First-principles data

Compound & Symmetry & Theory & Remark & Formation energy [eV atom⁻¹] \\
\hline
Cs$_{2}$Ag$_{2}$HfSe$_{2}$S$_{2}$ & #5 & DFT-HSE06 & - & -1.16 \\
BaCaCdAs$_{2}$ & #36 & DFT-PBEsol & - & -1.00 \\
ZrAlC$_{2}$ & #123 & DFT-PBEsol & - & -0.01 \\
TaW2Mo & C2/m & DFT-r2SCAN & - & -0.08 \\
Na$_{3}$Ir$_{3}$SeS$_{5}$ & #8 & r2SCAN+SOC & - & -0.84 \\
BaCa$_{2}$C$_{3}$N$_{6}$ & #12 & DFT (LDA) & - & -1.01 \\
NaMnO2 & P2/c & DFT-PBEsol & - & -1.75 \\
Rh6CuNiAl4 & I4/mmm & DFT (LDA) & doubtful: it includes the strain energy of another functional's geometry & -0.70 \\
PdZn$_{3}$N & #221 & DFT-HSE06 & - & 0.12 \\
Mg$_{6}$NPSb$_{2}$ & #225 & AM05 & doubtful: it includes the strain energy of another functional's geometry & -0.55 \\
MgScInZn & Pmmm & OFR2 & - & -0.31 \\
Ta3Co3Rh2 & Amm2 & DFT (LDA) & doubtful: it includes the strain energy of another functional's geometry & -0.32 \\